[LDA] MgZn3S4 (space group Pmm2), P substituting for S (next to 2 Mg and 2 Zn), under +3% of biaxial strain in the (001) plane, 25% P: calculated gap between filled and empty levels = 0.000 eV
[PBE] CuAl3 (space group P-3m1, No. 164), (10-10) slab, d_slab = 4.8 Å (remark: doubtful): density of states within about 0.2 eV of the Fermi level = 0.210 states/eV per atom
[CHGNet 0.3.0 (machine-learned potential)] Cu2NiO4 (space group Imma, No. 74) (remark: doubtful: it relaxed to a cell whose proportions differ from the given one's by over 8%): highest zone-centre vibration of the computed cell = 464.6 cm⁻¹, energy of mixing from Ni3O4 and Cu3O4 in the Fd-3m structure = -15.59 meV/atom
[PET-OMat-S (machine-learned potential)] defect chalcopyrite manganese thiogallate, neutral V_Ga defect (site 1 of 2), 35 atoms per supercell, pure elements as reference: defect formation energy = 3.83 eV
[LDA] α-sodium disulfide, (10-10) slab, d_slab = 17.7 Å: ionization potential = 3.95 eV
[SevenNet-l3i5+D3(BJ) (machine-learned potential)] InGa2N3 (space group P63mc, No. 186), Mg_Ga defect (site 2 of 2), substituted fraction x = 1/12: substitution energy = 0.01 eV
[PBE] CuPt-ordered Ga0.5Al0.5As, (11-20) slab, d_slab = 4.0 Å: electron affinity = 3.55 eV
[PBE] B4C2SeS, two-dimensional crystal: mean distance to the nearest neighbour = 1.723 Å, height between the outermost atoms = 2.865 Å, lattice constant a = 2.913 Å, lattice constant b = 5.036 Å, mean distance from Se to its 3 nearest neighbours = 2.019 Å, mean distance from S to its 3 nearest neighbours = 1.880 Å
[PBE+D3(BJ)] MgZnBr4 (space group P2/m): energy of formation = -1.38 eV per atom
[SevenNet-l3i5 (machine-learned potential)] Sr2FeH6 (space group Fm-3m, No. 225): energy of formation = -0.50 eV per atom
[HSE06@PBE] B3 aluminum arsenide, (110) slab, d_slab = 6.0 Å: electron affinity = 4.88 eV [measured: AlAs (F-43m): electron affinity 3.5 eV (approximate value)]
[LDA] In5NP3As (space group Imm2, No. 44), (010) slab, d_slab = 4.1 Å: calculated band gap = 0.41 eV
[LDA] Li3Mo2AlO6 (space group C2/m): volume = 8.5 Å³ per atom
[PBEsol] wurtzite aluminum phosphide (space group P63mc, No. 186), Sb_P defect, substituted fraction x = 1/18: lattice constant a = 3.889 Å, lattice constant c = 6.378 Å, mean distance from the doped site to its 4 nearest neighbours = 2.584 Å, change in volume per atom = 2.010 %
[rSCAN] diiridium phosphide (space group Fm-3m, No. 225), As_P defect, substituted fraction x = 1/8 (remark: doubtful: it includes the strain energy of another functional's geometry): substitution energy = 1.31 eV
[PBE] tetragonal strontium hafnate, (100) slab, d_slab = 5.7 Å: ionization potential = 5.35 eV
[PBEsol] CeSi (space group Pnma), (010) surface, 3.8 Å film: work function = 2.83 eV
[LDA] HfZrSe3Te (space group P3m1, No. 156): density of states within about 0.4 eV of the Fermi level = 0.203 states/eV per atom
[PBEsol] B1 lanthanum antimonide, Ba_La defect, substituted fraction x = 1/16: lattice constant a = 6.481 Å, mean distance from the doped site to its 6 nearest neighbours = 3.336 Å, change in volume per atom = 1.375 %
[r2SCAN] 1T-platinum diselenide, two-dimensional crystal, 3 ML: density of states at the Fermi level = 0.106 states/eV per atom
[PBE] monoclinic lanthanum tantalate, neutral Cu_i defect, supercell of 24 atoms: largest shift of a host atom = 0.186 Å
[HSE06] HfSeTe, two-dimensional crystal (remark: doubtful): electron affinity = 4.67 eV
[PBEsol] Ga3Al2As2Sb3 (space group Cm, No. 8), (010) slab, d_slab = 6.3 Å: mean distance to the nearest neighbour = 2.515 Å, distance between the film's outermost nuclei = 4.854 Å, shortest distance between two atoms = 2.433 Å
[LDA] titanium monoxide (space group P-6m2, No. 187), (11-20) slab, d_slab = 5.6 Å (remark: doubtful: it includes the strain energy of another functional's geometry): surface energy = 2.76 J/m²